Calculated properties

PBE0-D3(BJ)//ωB97X-D3(BJ) gives the gas-phase oxidative addition IrCl(CO)2 + H2O → IrH(OH)Cl(CO)2 (remark: the same calculation in ωB97M-V missed its lab check on transition metals' reaction enthalpies) a heat of reaction ΔH at 298 K of -34.8 kJ/mol.

PBEsol on rescaled r²SCAN geometries predicts that a free-standing (100) slab, 0.77 nm thick, of Ir (Fm$\bar{3}$m) (4 atomic layers, with 6.7 H atoms/nm² adsorbed in an ordered layer on the top face, 300 K, current along [011]) (remark: not checked against measurements) has a ballistic-limit G/W (chemical potential shift Δμ = -0.2 eV) of 17.8 G₀/nm, a ballistic-limit G/W (chemical potential shift Δμ = -0.1 eV) of 18.2 G₀/nm, a ballistic-limit G/W (chemical potential shift Δμ = +0.1 eV) of 15.3 G₀/nm and a ballistic-limit G/W (chemical potential shift Δμ = +0.2 eV) of 14.4 G₀/nm.

PBEsol on r²SCAN geometries gives the coherent twin boundary on (111) in Al (Fm-3m) (under 2% compressive biaxial strain in the plane) (remark: not checked against measurements) a planar fault energy of 51.2 mJ/m².

RPBE ΔSCF on r²SCAN+rVV10 geometries gives an O atom (bonded to C and Hf, and to Ti of the surface; one of 4 alike) of intact adsorbed Hf(OMe)4 on pristine TiN (100) facet (coverage 0.86 per nm²) (remark: not checked against measurements; the hole is probably overscreened in this small cell) a core-level O 1s binding-energy shift (relative to O bonded to C and Hf in gaseous Hf(OMe)4, after adding the adsorbate-free surface's work function) of -1.77 eV.

r²SCAN+rVV10 predicts that the reaction O-Hf(OMe)3* + H2O → O-Hf(OH)(OMe)2* + MeOH (co-reactant's ligand exchange; following O-H* + Hf(OMe)4 → O-Hf(OMe)3* + MeOH; the grafted Hf is bonded to one O and one OH of the surface) on α-cristobalite SiO2(101) with 4.9 single silanols per nm² (1.63 nm² cell) (remark: this method missed its lab check on barriers) has a ΔE‡ (from the adsorbed state) of 0.34 eV, an E$_{TS}$ − E(separated reactants) of -0.59 eV, a reverse reaction barrier relative to the adsorbed product state of 0.20 eV and a max(E$_j$ − E$_i$) over all states i and later states j of the reaction path, including the desorbed state of 0.96 eV.

r²SCAN + spin-orbit coupling + Boltzmann transport with a constant mean free path predicts that LiPdIn$_2$ (Fm$\bar{3}$m) (r2SCAN structure) (remark: not checked against measurements) has an orbital contribution to the transverse MR ratio (3-axis avg., B·λ = 100 T·nm) of 0.77 %, an orbital contribution to the transverse MR ratio (3-axis avg., B·λ = 1000 T·nm) of 23 %, an orbital magnetoresistance with field parallel to current (average of three axes, B times mean free path = 100 T nm) of 0.43 % and an orbital magnetoresistance with field parallel to current (average of three axes, B times mean free path = 1000 T nm) of 17 %.

PBE0-D3(BJ)//ωB97X-D3(BJ) predicts that the gas-phase dissociation CoBr3 → CoBr2 + Br (remark: not checked against measurements) has a bond dissociation energy (BDE) at 0 K of 1.48 eV.

HSE06 on r²SCAN geometries gives a Zn atom (bonded to 4 O; 4.00 Å from the defect) at interstitial H (charge -1; as H on metal; nearest metals In at 1.9 Å, In at 1.9 Å, In at 3.1 Å, Zn at 3.1 Å and Zn at 3.2 Å) in amorphous In-Zn oxide (In:Zn = 1:2) (remark: such values missed their lab check; a learned potential made the glass; usually not the lowest form at this charge) a ⁶⁷Zn quadrupole coupling C_Q (eQV_zz/h) of -15.9 MHz.

r²SCAN+rVV10 gives aniline adsorbed on GaN(0001), with OH on three in four of the top Ga atoms and H2O on the rest (coverage 0.95 per nm², intact) (remark: not checked against measurements; the slab has an unscreened polarization field; the surface is metastable, as it has a lower form; at best metastable, as a reacted form is lower in r2SCAN+rVV10) an adsorption energy, negative when adsorption is favourable of -0.74 eV.

GGA-PBEsol predicts that oxygen-doped wurtzite AlN (6.25% of the anion sites) with 2.08% compensating cation vacancies ((0001) film at 0% biaxial strain, Al47N45O3 cell) (remark: not checked against measurements) has a basal-plane static dielectric constant at fixed strain of 8.04 and a static dielectric constant along c at fixed strain of 9.89.

r²SCAN on rescaled PBEsol geometries predicts that a free-standing (110) slab, 0.42 nm thick, of Pt (Fm$\bar{3}$m) (3 atomic layers) (remark: this method missed its lab check on elements' work functions) has a workfunction ϕ of 5.13 eV.

PBE0-D3(BJ) gives gaseous CoH(PF3)4 a dipole moment μ of 0.25 D, an orbital energy of the HOMO, ε$_{HOMO}$ of -8.02 eV, a theoretical ΔE$_{HOMO}$-LUMO of 6.44 eV, a zero-point energy, E$_{ZPE}$ of 136.3 kJ/mol and a S⦵ at 298 K of 606 J/(mol K).